Simulation summary

Within r2SCAN with HSE06 band edges, the Zn_Cu defect in lithium copper oxide (LiCuO) in I4/mmm is found to have a number of unpaired electrons in the +1 charge state of 0.00, a number of unpaired electrons in the 0 charge state of 1 and a number of unpaired electrons in the -1 charge state of 0.00.